ωB97M-V//r²SCAN+rVV10 gives the reaction Zr(hfac)* + F* + Hhfac(g) → Zr(hfac)2* + HF(g) at a top Zr atom (originally bonded to 6 F; already out on the surface, 6.4 Å from its lattice site) on fluorinated monoclinic ZrO₂(1̄11) surface at a F coverage of 18.0 nm⁻² (reconstructed surface, 1.33 nm² cell) (remark: not checked against measurements; crowded by its periodic images; the last uptake includes an O atom's return to its site; the surface has many rebuilt forms, and lower ones may exist; the surface is metastable, as it has a lower form) an energy change on ligand uptake of -0.79 eV.

r²SCAN+rVV10 gives the reaction HfH2* + F* + H2(g) → HfH3* + HF(g) at a top Hf atom (originally bonded to 6 F) on (1̄11) HfF₄ surface (1.78 nm² surface cell) (remark: not checked against measurements) an energy change on ligand uptake of 2.08 eV.

ωB97M-V//r²SCAN+rVV10 gives the reaction AlCl3* + THF(g) → AlCl3(THF)* at a top Al atom (originally bonded to 3 O) on pristine α-Al₂O₃(0001) (1.37 nm² surface cell) (remark: not checked against measurements; a state may be metastable) an energy change on ligand uptake of 1.27 eV.